Simulation summary

c-BN, carbon–vacancy complex (C_N–V_B), in the q = -2 charge state by r2SCAN meta-GGA -> average Bader charge of 3 B atoms 1.9 Å from the defect center 2.12 e, average Bader charge of 3 N atoms 2.1 Å from the defect center -2.14 e, average Bader charge of 3 B atoms 2.7 Å from the defect center 2.20 e, average Bader charge of 3 N atoms 3.2 Å from the defect center -2.15 e, average Bader charge of 3 B atoms 3.2 Å from the defect center 2.20 e